Simulation summary

crystal; case; theory; remark; result
clean amorphous InGaZnO4; "Si atom (in C3H9Si; bonded to 3 C, and to O of the surface) of reacted SiMe3Cl (split into C3H9Si (on O) and Cl (on Zn)), areal coverage of 0.86 per square nanometer"; r2SCAN ΔSCF on r2SCAN+rVV10 geometries; "its lab check passed, but had no case like this; one small patch, and a learned potential made the glass; other products may be lower"; Si 2p3/2 BE (vs. E_vac of the adsorbate-free surface, one-point calibration to experiment) 106.95 eV
a-HfO2 (6.7 OH/nm²); "reaction O-H* + Hf(NMe2)4 → O-Hf(NMe2)3* + HNMe2 (Hf(NMe2)4 = tetrakis(dimethylamido)hafnium) at a full inhibitor layer of pivalic acid (bound by tBuCOOH + OH* → C5H9O2* + H2O; 3.3 per nm²), A = 1.19 nm² per cell"; r2SCAN+rVV10; "a surface atom is drawn up, over an unknown barrier; an unconfirmed saddle; one patch of a glass that a learned potential made"; "q_Bader of the reacting O atom at the transition state -1.33 e; q_Bader of the reacting H atom at the transition state 0.58 e; q_Bader of the reacting Hf atom at the transition state 2.47 e; q_Bader of the reacting N atom at the transition state -1.25 e"